Computed values

rev-vdW-DF2 with HSE06 band edges gives As on W's site in WO3 in P21/c (with the pure elements as reservoirs) (remark: not checked against measurements) a defect formation energy at mid-gap of 6.43 eV and a most stable charge state with the Fermi level at midgap of -1 e.